gaseous Co(OAc)⁺, quartet, cation of: (acetato)cobalt by ωB97X-D3(BJ) → Hirshfeld charge on Co 0.96 e, Hirshfeld charge on the acetato ligand 0.04 e, Hirshfeld spin population on the Co atom 2.69, Hirshfeld spin population on the acetato ligand 0.31
the reaction Al(CH3CH(CH2)CH3)Br* → Al(CH3CH(CH2)CH3)* + Br* on Al-terminated Al3Ti(110) by rev-vdW-DF2 → Al–Br distance in the transition state, breaking bond 3.27 Å, absolute value of the transition-state imaginary frequency, frozen slab 33 cm⁻¹, Bader charge on the adsorbate in the transition state (net) -0.76 e, ZPE correction to Ea,fwd 0.00 eV
the reaction TiI4* + SiH3* → TiI3* + SiH3I* on Si/Ti-terminated Ti5Si3(0001) by harmonic transition-state theory on optB88-vdW//rev-vdW-DF2 (remark: the same calculation in rev-vdW-DF2 missed its lab check on barriers; the program warned about an electronic state; an adsorbate has partly split; its magnetic state may differ from rev-vdW-DF2's) → log10 of the backward rate constant in site⁻¹ s⁻¹ at 300 °C and unit coverages -3.6
clean Ru(0001) surface, reaction HfCp(OMe)3 → C8H13HfO3* + H* (by C-H scission; HfCp(OMe)3 = (cyclopentadienyl)trimethoxohafnium) at a full inhibitor layer of (dimethylamino)trimethylsilane (bound by SiMe3(NMe2) → SiC5H14N* + ½ H2; 1.9 per nm²), less one molecule per cell,, supercell area of 1.57 nm² by r2SCAN+rVV10 (remark: not checked against measurements) → reaction energy before product desorption, relative to the separated reactants -2.72 eV
Cd substituting for Al at the Σ5 (210)[001] symmetric tilt grain boundary in fcc Al, one Cd atom per 0.18 nm² of boundary, pulled along its normal at 0 K with the lateral lattice held, 32-site bicrystal 4.0 Å across at its narrowest with boundaries 15 Å apart by DFT-r2SCAN (remark: not checked against measurements) → theoretical tensile strength change compared with the solute-free boundary -26.1 %
cubic rocksalt (B1) AlN with 33.3% gallium substitution on the cation sublattice, zero stress, one Al32Ga16N48 special quasirandom structure (SQS) by r2SCAN+rVV10 → ECN(Al) 6.0, mean bond length around Al 2.035 Å, ECN(Ga) 6.0, mean bond length around Ga 2.073 Å, ECN(N) 6.0, mean bond length around N 2.047 Å
gaseous SnCl3(OSiH3), name: trichloro(siloxo)tin by ωB97M-V//ωB97X-D3(BJ) (remark: not checked against measurements) → IP_vert 11.36 eV, vertical EA 1.03 eV, adiabatic electron affinity (EA_a) 2.41 eV, VDE of the anion 3.79 eV
the reaction Al(CH3)* → Al* + CH3* on Al/Co-terminated CoAl(110) by harmonic transition-state theory on optB88-vdW//rev-vdW-DF2 (remark: the same calculation in rev-vdW-DF2 missed its lab check on barriers) → base-10 logarithm of the forward reaction rate constant in s⁻¹ at 200 °C -2.4, base-10 logarithm of the forward reaction rate constant in s⁻¹ at 300 °C 0.1, base-10 logarithm of the forward reaction rate constant in s⁻¹ at 400 °C 1.8, log10 of the backward rate constant in site⁻¹ s⁻¹ at 300 °C and unit coverages 6.9
one Xe atom on free-standing graphene with a ten-atom hole (two fused rings) whose 8 rim atoms each carry one H by transition-state theory on r2SCAN+rVV10 (remark: not checked against measurements; rough, by a factor of ten or more; no tunnelling) → log10 of the crossing frequency in s⁻¹ through a single pore from the gas at 1 bar, 25 °C -6.6, log10 of the permeation rate prefactor (s⁻¹ per pore, from the gas phase at 1 bar, 25 °C) 5.8, log10 of the crossing frequency in s⁻¹ through a single pore from the gas at 1 bar, 400 °C 0.5, log10 of the permeation rate prefactor (s⁻¹ per pore, from the gas phase at 1 bar, 400 °C) 5.9
XeF2 on am-HfO2 with a surface OH concentration of 6.7×10¹⁴ cm⁻², coverage 0.84 per nm², reacted: split into Xe (unbound) and 2 × F (on Hf), 2 Xe-F bonds opened by r2SCAN+rVV10 (remark: not checked against measurements; one small patch, and a learned potential made the glass; other products may be lower) → reactive chemisorption energy, gas-phase reference (negative = exothermic) -3.09 eV
HfO2:Sr (3.12 cat%) in the monoclinic P21/c phase with compensating V_O on 1.56% of sites, in-plane cell vectors of the polar phase's (001) plane scaled by -1% biaxial strain, own orientation of lowest energy, one special quasi-random Hf31SrO63 cell by DFT (LDA) (remark: not checked against measurements) → relative energy with respect to the ferroelectric Pca2_1 film -26.4 meV per formula unit
amorphous In-Zn oxide (In:Zn = 1:1), O atom (bonded to 2 In and 1 Zn; 1.80 Å from the defect) at an O vacancy holding one H (charge +1; as H on metal; the missing O was bonded to 3 In and 1 Zn; nearest metals In at 2.0 Å, In at 2.3 Å, In at 2.5 Å, Zn at 2.6 Å and Zn at 2.6 Å) by LAK on r2SCAN geometries (remark: such values missed their lab check; a learned potential made the glass) → ¹⁷O QCC (C_Q) 3.87 MHz